DFT results

| Formula | Space group | Case | Functional | Result |
|---|---|---|---|---|
| rhombohedral TiBiAl$_2$O$_6$ | R32 | - | HSE06 | theoretical energy gap 0.00 eV |
| ZrTi3Si8 | C222 | +2% uniaxial strain along [100] | PBEsol | longest Si–neighbour distance in the first coordination sphere 3.325 angstrom; mean strain normal to the load axis -0.142 % |
| monoclinic MgCd$_2$HgTe$_4$ | Cm | - | PBE+D3(BJ) | hole effective mass (harmonic mean over directions) 0.174 m0 |
| orthorhombic Cu$_2$Ta$_2$P$_3$Cl$_3$ | Amm2 | - | PBE | ΔH$_f$ -0.40 eV atom⁻¹ |